r2SCAN meta-GGA gives the point defect Cr_{i} in wurtzite aluminum nitride (space group P63mc) (charge +3, 3 unpaired electrons) a distance between Cr and its nearest N neighbour of 1.93 Å, a bond-stretching force constant k between Cr and its nearest N neighbor of 11.2 eV/Å², a Cr–N distance (2nd to 3rd nearest N atoms) of 2.07 Å, a bond-stretching force constant between chromium and each of its 2nd to 3rd closest nitrogen atoms of 4.3 eV/Å², a d(Cr–N) for the 4th–5th nearest N atoms of 2.15 Å and a Cr–N stretching force constant for the 4th to 5th nearest N atoms of 2.0 eV/Å².